{"formula": "FrK4F5", "sg": "C2/m", "xc": "DFT-r2SCAN", "remark": "without LO-TO splitting", "highest Γ-point phonon frequency [cm-1]": 265}
{"formula": "tetragonal Gd2Mo3O12", "xc": "DFT-r2SCAN", "remark": "without LO-TO splitting", "highest Γ-point phonon frequency [cm-1]": 991}
{"formula": "CrBO3", "sg": "R-3c", "xc": "r2SCAN+U", "remark": "without LO-TO splitting", "highest Γ-point phonon frequency [cm-1]": 1263}
{"formula": "Rb3Cr(OH)6", "sg": "R-3c", "xc": "r2SCAN+U", "remark": "has imaginary modes; without LO-TO splitting", "highest Γ-point phonon frequency [cm-1]": 3786}
{"formula": "Ag3P11", "sg": "Cm", "xc": "DFT-r2SCAN", "remark": "without LO-TO splitting", "highest Γ-point phonon frequency [cm-1]": 482}
{"formula": "K3Mn2F7", "sg": "I4/mmm", "xc": "r2SCAN+U", "remark": "without LO-TO splitting", "highest Γ-point phonon frequency [cm-1]": 431}
{"formula": "SrGa2As2O7", "sg": "R32", "xc": "DFT-r2SCAN", "remark": "without LO-TO splitting", "highest Γ-point phonon frequency [cm-1]": 958}
{"formula": "CuAl2-type Mn2B", "xc": "DFT-r2SCAN", "remark": "has imaginary modes; without LO-TO splitting", "highest Γ-point phonon frequency [cm-1]": 620}
{"formula": "perovskite TlCrO3", "xc": "r2SCAN+U", "remark": "without LO-TO splitting", "highest Γ-point phonon frequency [cm-1]": 645}
{"formula": "CsRbHgBr4", "sg": "P2_1/m", "xc": "r2SCAN+rVV10", "remark": "has imaginary modes; without LO-TO splitting", "highest Γ-point phonon frequency [cm-1]": 176}
{"formula": "Lu2CuB4O10", "sg": "P2_1/c", "xc": "DFT-r2SCAN", "remark": "without LO-TO splitting", "highest Γ-point phonon frequency [cm-1]": 1122}
{"formula": "BaCuTe2O7", "sg": "Ama2", "xc": "DFT-r2SCAN", "remark": "without LO-TO splitting", "highest Γ-point phonon frequency [cm-1]": 777}
{"formula": "Ni(HSeO3)2·4H2O", "sg": "C2/c", "xc": "r2SCAN+U+rVV10", "remark": "without LO-TO splitting", "highest Γ-point phonon frequency [cm-1]": 3517}
{"formula": "Y2W2O7", "sg": "C2/m", "xc": "r2SCAN+U", "remark": "without LO-TO splitting", "highest Γ-point phonon frequency [cm-1]": 788}
{"formula": "YAlSe3", "sg": "Cmc2_1", "xc": "r2SCAN+rVV10", "remark": "without LO-TO splitting", "highest Γ-point phonon frequency [cm-1]": 401}
{"formula": "BaGe(SO4)2", "sg": "R-3m", "xc": "DFT-r2SCAN", "remark": "has imaginary modes; without LO-TO splitting", "highest Γ-point phonon frequency [cm-1]": 1180}
{"formula": "AgCrHfSe4", "sg": "Imma", "xc": "DFT-r2SCAN", "remark": "without LO-TO splitting", "highest Γ-point phonon frequency [cm-1]": 262}
{"formula": "SrGa2Sb2O7", "sg": "R32", "xc": "DFT-r2SCAN", "remark": "without LO-TO splitting", "highest Γ-point phonon frequency [cm-1]": 889}
{"formula": "AgBi2RhO6", "sg": "R3", "xc": "DFT-r2SCAN", "remark": "without LO-TO splitting", "highest Γ-point phonon frequency [cm-1]": 558}
{"formula": "Ag3TiS4", "sg": "P-43m", "xc": "r2SCAN+rVV10", "remark": "has imaginary modes; without LO-TO splitting", "highest Γ-point phonon frequency [cm-1]": 409}
{"formula": "TiTaO4", "sg": "I4_1md", "xc": "r2SCAN+U", "remark": "without LO-TO splitting", "highest Γ-point phonon frequency [cm-1]": 848}
{"formula": "Ga2GeO5", "sg": "Pnnm", "xc": "DFT-r2SCAN", "remark": "without LO-TO splitting", "highest Γ-point phonon frequency [cm-1]": 948}
{"formula": "Sr2Ca(BO3)2", "sg": "C2/m", "xc": "DFT-r2SCAN", "remark": "without LO-TO splitting", "highest Γ-point phonon frequency [cm-1]": 1264}
{"formula": "Al2TeSe2", "sg": "I41md", "xc": "r2SCAN+rVV10", "remark": "without LO-TO splitting", "highest Γ-point phonon frequency [cm-1]": 435}